Task: estimate the PET-MAD, anharmonic (SCPH), static frequency at 300 K, on a structure that the potential relaxed and DFT didn't result for Li2PbGeS4 (space group No. 121) (temperature: 300).
Answer: static frequency of the lowest Γ-point optical phonon at room temperature from SCPH with a machine-learned potential 35 cm⁻¹